DFT results

Within r²SCAN with half a core hole, an O atom (neighbours Ga at 1.80 Å (which has 4 O), In at 2.07 Å (6 O), In at 2.10 Å (6 O)) in amorphous phase of In-Ga-Zn-O with 10:1:1 cation stoichiometry (no defects, quench #6, broadening = 1 eV, energy calibrated to expt. ZnO peak) (remark: such values missed their lab check; a learned potential made the glass) is found to have an O K-edge XANES peak energy (peak 5 of 5) of 544.8 eV. An O atom (neighbours Ga at 1.88 Å (which has 4 O), In at 2.09 Å (5 O), In at 2.13 Å (5 O); 2.59 Å from the defect) at an O vacancy (charge +2; the missing O was bonded to 4 In; nearest metals In at 2.1 Å, In at 2.2 Å, In at 2.4 Å, In at 2.7 Å and In at 3.2 Å) in amorphous InGaO_x (In/Ga = 2/1) (spectrum broadened by 1 eV, photon energies calibrated using the experimental ZnO peak) was studied in r²SCAN with a full core hole (remark: such values missed their lab check; a learned potential made the glass), where its O K-edge XANES peak energy (peak 5 of 5) equals 545.0 eV. Within r²SCAN with half a core hole, an O atom (neighbours Ga at 1.83 Å (which has 4 O), Zn at 1.89 Å (3 O), In at 2.11 Å (5 O); 3.67 Å from the defect) at an O vacancy (charge +2; the missing O was bonded to 1 In and 2 Zn; nearest metals Zn at 2.0 Å, Zn at 2.4 Å, In at 2.7 Å, Ga at 3.1 Å and Ga at 3.5 Å) in amorphous phase of In-Ga-Zn-O with 1:1:2 cation stoichiometry (spectrum broadened by 1 eV, photon energies calibrated using the experimental ZnO peak) (remark: such values missed their lab check; a learned potential made the glass) is found to have an O K-edge XANES peak energy (peak 5 of 5) of 547.2 eV.